Computed values

GeBiSbTe4 (R3m), neutral Ge interstitial, 28-atom cell, from the pure elements / PET-MAD-S 1.6 (machine-learned potential) (remark: doubtful: it includes the strain energy of another functional's geometry) / ΔEf: 1.52 eV
ordered NbAs0.5P0.5 (Cm) / PBE / min. optical phonon freq. at Γ (imag. as negative): 138.1 cm⁻¹
europium tin nitride (EuSnN2) (P3m1), (11-20) face, 3.8 Å slab / PET-OMat-S (machine-learned potential) / E_surf: 0.60 J m⁻²
CoGe2 (cobalt digermanide) (P-3m1) / AM05 / magnetization M: 0.00 μ_B/atom
intermetallic Y2Hf2Zr3Ti (Fmm2) / PET-OMat-S (machine-learned potential) / formation energy per atom: 0.12 eV/atom
niobium vanadium oxide (NbV3O8) (C2/m) / PBEsol / lattice parameter a: 9.206 Å / cell length b: 5.756 Å / c lattice constant: 4.616 Å
cadmium mercury sulfide (CdHg2S3) (P3m1) / PBE (remark: doubtful: it includes the strain energy of another functional's geometry) / formation energy per atom: -0.28 eV/atom
CdI2-type ferrous iodide / PBE (remark: not the ground state) / magnetization M: 1.33 μ_B/atom
Bi2 Sb2 Se1 Te5 (Pm) / PET-OMat-S+D3(BJ) (machine-learned potential) / min. optical phonon freq. at Γ (imag. as negative): 39.12 cm⁻¹
CsNiCl3-type caesium cadmium bromide, cadmium-site silver (AgCd), 1/6 substitution / HSE06 (remark: doubtful) / total spin moment ms of the cell: 1 Bohr magnetons
copper tin oxide (CuSnO2) (P4mm), free-standing 2D crystal, 1-layer / LDA (remark: doubtful) / average DOS within approximately ±0.2 eV of the Fermi level: 0.305 states/eV per atom
rock salt niobium(IV) carbide (001) surface, 17.9 Å slab / r²SCAN / electron work function: 3.65 eV; vs experiment: NbC (Fm-3m): work function = 3.8 eV
L12 lanthanum tristannide (Pm-3m) / revPBE (remark: doubtful: it includes the strain energy of another functional's geometry) / formation energy per atom: -0.51 eV/atom; vs experiment: formation enthalpy = -60.25 kcal/mol (AuCu3 type, 298 K, DTA)
Na1 Nb1 S1 Se1 (P-6m2) / PBE (remark: doubtful: it includes the strain energy of another functional's geometry) / formation energy per atom: -1.15 eV/atom
monoclinic HfO2 (P21/c), (001) surface, 5.2 Å film / HSE06@PBE / computed Eg: 6.07 eV; vs experiment: bulk HfO2 (monoclinic, P21/c): band gap = 5.7 eV
ordered PbS0.6Se0.4 (C2/m), neutral lead vacancy (VPb) (site 2 of 3), 30-atom supercell, elemental reference states / LDA (remark: doubtful: it includes the strain energy of another functional's geometry) / ΔEf: 2.46 eV